Q: What does HISS give for the Bi_In defect in zinc-blende indium(III) phosphide (F-43m) (total spin moment of 0 μB in the +2 charge state and 1 μB in the +1 charge state) (remark: such values missed their lab check)?
A: The classical (Franck-Condon) emission energy for radiative electron capture at charge +2 is 1.02 eV, the optical ionization energy (vertical) for electron detrapping from charge +1 is 1.49 eV, the vertical photoluminescence energy for hole capture at charge +1 is 0.24 eV and the vertical photoionisation energy for hole release from charge state +2 is 0.71 eV.

Q: What does DD-r²SCAN give for the Cu_Ge defect in rutile germanium oxide (P42/mnm) (total spin moment of 2 μB in the -1 charge state and 1 μB in the -2 charge state) (remark: such values missed their lab check)?
A: The classical (Franck-Condon) emission energy for radiative electron capture at charge -1 is 0.99 eV, the optical ionization energy (vertical) for electron detrapping from charge -2 is 2.86 eV, the vertical photoluminescence energy for hole capture at charge -2 is 2.14 eV and the vertical photoionisation energy for hole release from charge state -1 is 4.01 eV.